First-principles data

Al5P3As2 (R3m) by PBEsol -> a 3.927 Å, c-axis length 48.10 Å, volumetric mass density 2.929 g/cm^3, average nearest-neighbor distance 2.386 Å, minimum distance between any two atoms 2.370 Å
Si₇C (P-4m2, tetragonal) by LAK -> near-Fermi-level density of states (DOS, window half-width ≈ 0.4 eV) 0.028 states/eV per atom